{"formula": "corundum-type Ti2O3(0001)", "case": "film thickness 6.9 Å", "xc": "r²SCAN", "ionization energy [eV]": 3.36}
{"formula": "ZrSn3S8", "sg": "R-3m", "case": "point defect Se_S (next to 3 Sn), 1 out of 16", "xc": "GGA-PBE", "remark": "doubtful: it includes the strain energy of another functional's geometry", "substitution energy [eV]": 0.06}
{"formula": "tetragonal LaOCl(100)", "case": "film thickness 8.3 Å", "xc": "r²SCAN", "conduction band minimum below the vacuum level [eV]": 1.28}
{"formula": "Ag2AlGaAs2I2", "sg": "C2", "case": "(100) surface, 12.3 Å film", "xc": "PBEsol+D3", "calculated E_gap [eV]": 0.92}
{"formula": "RuNi2Al3", "sg": "P2/m", "xc": "r²SCAN", "volume [Å³/atom]": 12.3}
{"formula": "PdNiGeSi(001)", "sg": "P2_1", "case": "film thickness 11.1 Å", "xc": "r²SCAN", "average nearest-neighbor distance ⟨d_NN⟩ [Å]": 2.369, "separation of the film's two opposite outermost atomic planes [Å]": 9.876, "shortest nearest-neighbor distance [Å]": 2.314}
{"formula": "TaTiO4(010)", "sg": "Cmmm", "case": "film thickness 3.4 Å", "xc": "GGA-PBE", "ionization energy [eV]": 5.56}
{"formula": "MgZnO2", "sg": "Pm", "case": "point defect N_O (site 6 of 8), x_N = 6.25%", "xc": "PBE+D3", "total magnetic moment per cell [μ_B]": 1, "maximum site-projected spin moment [μ_B]": 0.636}